DFT results

Compound, Symmetry, Method, Result
rhombohedral BaMgAgAl, R3m, r2SCAN, quadrupole coupling size (Al) 2.72 MHz; highest NQR line (Al) 0.817 MHz
monoclinic K2Er4Cu4S9, C2/m, r2SCAN, distance to the next valence band 0.01 eV